Simulation summary

1. tetragonal AlGaPbTe₄ in #125: DFT-LDA calculated band gap 0.1 eV